Simulation summary

Te-doped m-HfO$_{2}$ (P21/c), 6.25 cat% Te, zero external stress, random alloy modelled by one Hf$_{30}$Te$_{2}$O$_{64}$ SQS / r²SCAN / tr(ε^S)/3 (static, relative): 18.7 / lowest eigenvalue of the clamped static dielectric tensor: 16.0 / intermediate principal static dielectric constant (strain-clamped): 19.7 / ε$_{max}$^S (static, largest principal value): 20.4
Ti-doped polar orthorhombic HfO$_{2}$ (Pca2₁) with Ti on 6.25% of cation sites, (001)-oriented film at +1% biaxial strain, single Hf$_{30}$Ti$_{2}$O$_{64}$ special quasirandom structure / LDA (remark: not checked against measurements) / tr(ε^S)/3 (static, relative): 24.2 / κ along the surface normal of the film (static, fixed strain): 23.6 / mean optical dielectric constant: 5.31 / ε$_{11}$^S (static, a = long axis): 21.4 / static dielectric constant along b at fixed strain: 27.5 / static dielectric constant along the polar c axis at fixed strain: 23.6
Zn-doped, O-deficient tetragonal Hf$_{0.5}$Zr$_{0.5}$O$_{2}$ (P42/nmc) with Zn on 3.12% of cation sites and compensating vacancies on 1.56% of O sites, on a (001) polar-phase template at 0% epitaxial strain, in its own energetically favored orientation, one Zr$_{16}$Hf$_{15}$ZnO$_{63}$ quasirandom configuration / GGA-PBEsol (remark: the same calculation in r2SCAN+rVV10 missed its lab check) / tr(ε^S)/3 (static, relative): 62.9 / out-of-plane static permittivity at fixed strain, fourfold axis in plane: 81.4 / lowest eigenvalue of the clamped static dielectric tensor: 20.1 / intermediate principal static dielectric constant (strain-clamped): 77.0 / ε$_{max}$^S (static, largest principal value): 91.5
Ti-doped t-ZrO$_{2}$ (P42/nmc, 18.8% Ti on cation sites), zero external stress, random alloy modelled by one Zr$_{26}$Ti$_{6}$O$_{64}$ SQS / GGA-PBEsol (remark: the same calculation in r2SCAN+rVV10 missed its lab check; the tetragonal cell is distorted, and is tetragonal only on average) / tr(ε^S)/3 (static, relative): 43.0 / lowest eigenvalue of the clamped static dielectric tensor: 21.0 / intermediate principal static dielectric constant (strain-clamped): 51.1 / ε$_{max}$^S (static, largest principal value): 56.8
Ce-doped m-ZrO$_{2}$ (P21/c), 12.5 cat% Ce, on a (111) polar-phase template at +2% epitaxial strain, in its own energetically favored orientation, one Zr$_{28}$Ce$_{4}$O$_{64}$ quasirandom configuration / GGA-PBEsol (remark: not checked against measurements) / tr(ε^S)/3 (static, relative): 24.4 / strain-clamped static relative permittivity normal to the film, long axis at about 55° and twofold axis at about 55° to the normal, which lies in the obtuse angle: 25.1 / mean optical dielectric constant: 5.79 / lowest eigenvalue of the clamped static dielectric tensor: 21.3 / intermediate principal static dielectric constant (strain-clamped): 25.3 / ε$_{max}$^S (static, largest principal value): 26.7
Y/P co-substituted Hf$_{0.5}$Zr$_{0.5}$O$_{2}$ (monoclinic, P21/c) with cation fractions of 9.38% and 9.38%, respectively, zero external stress, random alloy modelled by one Hf$_{13}$Zr$_{13}$Y$_{3}$P$_{3}$O$_{64}$ SQS / r2SCAN+rVV10 (remark: a more distorted form of the stress-free monoclinic phase is lower) / tr(ε^S)/3 (static, relative): 18.6 / lowest eigenvalue of the clamped static dielectric tensor: 16.5 / intermediate principal static dielectric constant (strain-clamped): 17.7 / ε$_{max}$^S (static, largest principal value): 21.6
polar orthorhombic (Pca21) ZrO2 with Ca on 3.12% of the cation sites and compensating vacancies on 1.56% of the O sites, (001) film at -3% biaxial strain, one quasi-random Zr31CaO63 cell / r2SCAN+rVV10 (remark: not checked against measurements) / tr(ε^S)/3 (static, relative): 23.2 / κ along the surface normal of the film (static, fixed strain): 27.3 / mean optical dielectric constant: 5.01 / ε$_{11}$^S (static, a = long axis): 19.4 / static dielectric constant along b at fixed strain: 22.9 / static dielectric constant along the polar c axis at fixed strain: 27.3
polar orthorhombic (Pca21) HfO2 with Si on 6.25% of the cation sites, (001) film at -2% biaxial strain, one quasi-random Hf30Si2O64 cell / r2SCAN+rVV10 (remark: not checked against measurements) / tr(ε^S)/3 (static, relative): 22.9 / κ along the surface normal of the film (static, fixed strain): 26.9 / mean optical dielectric constant: 4.67 / ε$_{11}$^S (static, a = long axis): 18.2 / static dielectric constant along b at fixed strain: 23.6 / static dielectric constant along the polar c axis at fixed strain: 26.9
polar orthorhombic (Pca21) ZrO2 with Gd on 6.25% of the cation sites and compensating vacancies on 1.56% of the O sites, (001) film at -1% biaxial strain, one quasi-random Zr30Gd2O63 cell / r²SCAN (remark: not checked against measurements) / tr(ε^S)/3 (static, relative): 26.7 / κ along the surface normal of the film (static, fixed strain): 32.4 / mean optical dielectric constant: 4.96 / ε$_{11}$^S (static, a = long axis): 21.1 / static dielectric constant along b at fixed strain: 26.7 / static dielectric constant along the polar c axis at fixed strain: 32.4
Sc-doped t-Hf$_{0.5}$Zr$_{0.5}$O$_{2}$ (P42/nmc) with 6.25% cation substitution, 1.56% charge-compensating and 3.12% uncompensated O vacancies per O site, zero external stress, random alloy modelled by one Hf$_{15}$Zr$_{15}$Sc$_{2}$O$_{61}$ SQS / HSE (remark: the same calculation in r2SCAN+rVV10 missed its lab check; the tetragonal cell is distorted, and is tetragonal only on average) / tr(ε^S)/3 (static, relative): 42.2 / lowest eigenvalue of the clamped static dielectric tensor: 19.6 / intermediate principal static dielectric constant (strain-clamped): 46.6 / ε$_{max}$^S (static, largest principal value): 60.3
Gd-doped, O-deficient tetragonal HfO$_{2}$ (P42/nmc) with Gd on 6.25% of cation sites and compensating vacancies on 1.56% of O sites, on a (001) polar-phase template at -3% epitaxial strain, in its own energetically favored orientation, one Hf$_{30}$Gd$_{2}$O$_{63}$ quasirandom configuration / r2SCAN+rVV10 (remark: this method missed its lab check) / tr(ε^S)/3 (static, relative): 40.1 / static relative permittivity perpendicular to the film (constant strain, fourfold axis normal to the film): 19.1 / lowest eigenvalue of the clamped static dielectric tensor: 19.1 / intermediate principal static dielectric constant (strain-clamped): 48.1 / ε$_{max}$^S (static, largest principal value): 53.2
monoclinic (P21/c) HfO2 with Tm on 12.5% of the cation sites and compensating vacancies on 3.12% of the O sites, stress-free, one quasi-random Hf28Tm4O62 cell / LDA / tr(ε^S)/3 (static, relative): 17.0 / lowest eigenvalue of the clamped static dielectric tensor: 14.7 / intermediate principal static dielectric constant (strain-clamped): 17.4 / ε$_{max}$^S (static, largest principal value): 19.0
Ge-doped t-Hf$_{0.5}$Zr$_{0.5}$O$_{2}$ (P42/nmc, 6.25% Ge on cation sites), on a (001) polar-phase template at +2% epitaxial strain, in its own energetically favored orientation, one Hf$_{15}$Zr$_{15}$Ge$_{2}$O$_{64}$ quasirandom configuration / r2SCAN+rVV10 (remark: this method missed its lab check; the tetragonal cell is distorted, and is tetragonal only on average) / tr(ε^S)/3 (static, relative): 22.8 / out-of-plane static permittivity at fixed strain, fourfold axis in plane: 26.1 / lowest eigenvalue of the clamped static dielectric tensor: 17.6 / intermediate principal static dielectric constant (strain-clamped): 24.7 / ε$_{max}$^S (static, largest principal value): 26.1
P21/c monoclinic HfO$_{2}$ with cation-site Sc (3.12%) and anion-site F (1.56%), zero external stress, random alloy modelled by one Hf$_{31}$ScO$_{63}$F SQS / GGA-PBEsol / tr(ε^S)/3 (static, relative): 18.0 / lowest eigenvalue of the clamped static dielectric tensor: 14.9 / intermediate principal static dielectric constant (strain-clamped): 18.7 / ε$_{max}$^S (static, largest principal value): 20.5
Si/Sn co-substituted ZrO$_{2}$ (monoclinic, P21/c) with cation fractions of 6.25% and 6.25%, respectively, zero external stress, random alloy modelled by one Zr$_{28}$Si$_{2}$Sn$_{2}$O$_{64}$ SQS / r2SCAN+rVV10 (remark: the monoclinic phase is strongly distorted; a more distorted form of the stress-free monoclinic phase is lower) / tr(ε^S)/3 (static, relative): 19.1 / lowest eigenvalue of the clamped static dielectric tensor: 15.9 / intermediate principal static dielectric constant (strain-clamped): 19.3 / ε$_{max}$^S (static, largest principal value): 22.2
Ga-doped, O-deficient tetragonal Hf$_{0.5}$Zr$_{0.5}$O$_{2}$ (P42/nmc) with Ga on 6.25% of cation sites and compensating vacancies on 1.56% of O sites, on a (111) polar-phase template at +2% epitaxial strain, in its own energetically favored orientation, one Hf$_{15}$Zr$_{15}$Ga$_{2}$O$_{63}$ quasirandom configuration / GGA-PBEsol (remark: the same calculation in r2SCAN+rVV10 missed its lab check; the tetragonal cell is distorted, and is tetragonal only on average) / tr(ε^S)/3 (static, relative): 42.7 / static κ normal to the film at fixed strain, fourfold axis about 55° off the film normal: 38.4 / lowest eigenvalue of the clamped static dielectric tensor: 19.6 / intermediate principal static dielectric constant (strain-clamped): 46.1 / ε$_{max}$^S (static, largest principal value): 62.4
Y-doped, O-deficient tetragonal ZrO$_{2}$ (P42/nmc) with Y on 6.25% of cation sites and compensating vacancies on 1.56% of O sites, on a (111) polar-phase template at +2% epitaxial strain, in its own energetically favored orientation, one Zr$_{30}$Y$_{2}$O$_{63}$ quasirandom configuration / LDA (remark: the same calculation in r2SCAN+rVV10 missed its lab check; functionals disagree widely) / tr(ε^S)/3 (static, relative): 43.5 / static κ normal to the film at fixed strain, fourfold axis about 55° off the film normal: 27.0 / lowest eigenvalue of the clamped static dielectric tensor: 21.3 / intermediate principal static dielectric constant (strain-clamped): 34.4 / ε$_{max}$^S (static, largest principal value): 74.8
TiO$_{2}$ (rutile), (001) film at +0.5% biaxial strain, space group I212121, the ideal rutile cell's axes a ≤ b, single domain at 0 K and fixed strain / GGA-PBEsol (remark: the same calculation in r2SCAN+rVV10 missed its lab check; its symmetry isn't settled; undoped rutile TiO2 comes out much too soft) / orientationally averaged static dielectric constant: 380 / total (electronic + ionic) out-of-plane dielectric constant: 690 / static k-value in the a direction: 228 / ε$_{b}$(0): 228 / static ε$_{r}$ along c: 690
Sc/Ta co-substituted ZrO$_{2}$ (monoclinic, P21/c) with cation fractions of 12.5% and 12.5%, respectively, zero external stress, random alloy modelled by one Zr$_{24}$Sc$_{4}$Ta$_{4}$O$_{64}$ SQS / GGA-PBEsol / tr(ε^S)/3 (static, relative): 21.1 / lowest eigenvalue of the clamped static dielectric tensor: 17.1 / intermediate principal static dielectric constant (strain-clamped): 22.0 / ε$_{max}$^S (static, largest principal value): 24.2
Ti-doped polar orthorhombic ZrO$_{2}$ (Pca2₁) with Ti on 12.5% of cation sites, (111)-oriented film at -2% biaxial strain, single Zr$_{28}$Ti$_{4}$O$_{64}$ special quasirandom structure / GGA-PBEsol (remark: not checked against measurements) / tr(ε^S)/3 (static, relative): 28.4 / κ along the surface normal of the film (static, fixed strain): 30.2 / mean optical dielectric constant: 5.80 / ε$_{11}$^S (static, a = long axis): 24.4 / static dielectric constant along b at fixed strain: 30.4 / static dielectric constant along the polar c axis at fixed strain: 30.4
P42/nmc-phase Hf$_{0.5}$Zr$_{0.5}$O$_{2}$ with 6.25% Gd and 6.25% Sc cation substitution, compensated by vacancies on 3.12% of the O sites, zero external stress, random alloy modelled by one Hf$_{14}$Zr$_{14}$Gd$_{2}$Sc$_{2}$O$_{62}$ SQS / r2SCAN+rVV10 (remark: this method missed its lab check; the tetragonal cell is distorted, and is tetragonal only on average) / tr(ε^S)/3 (static, relative): 34.3 / lowest eigenvalue of the clamped static dielectric tensor: 21.5 / intermediate principal static dielectric constant (strain-clamped): 36.6 / ε$_{max}$^S (static, largest principal value): 44.7
m-ZrO$_{2}$ (P21/c) with Ge on 12.5% of cation sites, arranged so the dopants fill neighbouring cation planes in turn, the planes normal to the polar phase's b axis, no applied stress or strain, modeled with a Zr$_{28}$Ge$_{4}$O$_{64}$ cell / HSE / tr(ε^S)/3 (static, relative): 18.6 / lowest eigenvalue of the clamped static dielectric tensor: 16.2 / intermediate principal static dielectric constant (strain-clamped): 19.0 / ε$_{max}$^S (static, largest principal value): 20.6
O-deficient monoclinic Hf$_{0.5}$Zr$_{0.5}$O$_{2}$ (P21/c) with 3.12% of O sites vacant and uncompensated, on a (111) polar-phase template at +2% epitaxial strain, in its own energetically favored orientation, one Hf$_{16}$Zr$_{16}$O$_{62}$ quasirandom configuration / r2SCAN+rVV10 (remark: not checked against measurements) / tr(ε^S)/3 (static, relative): 20.1 / strain-clamped static relative permittivity normal to the film, long axis at about 55° and twofold axis at about 55° to the normal, which lies in the obtuse angle: 20.7 / mean optical dielectric constant: 5.31 / lowest eigenvalue of the clamped static dielectric tensor: 17.5 / intermediate principal static dielectric constant (strain-clamped): 20.9 / ε$_{max}$^S (static, largest principal value): 21.9
perovskite BaTiO$_{3}$ with 1 V_Ba + 1 V_O per 8 f.u., most stable configuration found, fully relaxed cell, monoclinic Cm, pseudocubic a ≤ b ≤ c, monodomain, constant strain, T = 0 K / LDA (remark: the same calculation in r2SCAN+rVV10 missed its lab check; the cell is polar, so this may be a frozen ferroelectric's response) / orientationally averaged static dielectric constant: 108 / static k-value in the a direction: 146 / ε$_{b}$(0): 146 / static ε$_{r}$ along c: 32.0